Simulation summary

Calculations on an O atom (bonded to 1 In, 1 Ga and 1 Zn; 3.04 Å from the defect) at an O vacancy holding one H (charge +1; as H on metal; the missing O was bonded to 1 In and 3 Zn; nearest metals Zn at 1.8 Å, Zn at 2.0 Å, In at 2.2 Å, Zn at 2.6 Å and Ga at 3.3 Å) in amorphous InGaZnO4 with HSE06 on r2SCAN geometries (remark: such values missed their lab check; a learned potential made the glass) yield an oxygen-17 quadrupolar coupling C_Q of 4.91 MHz.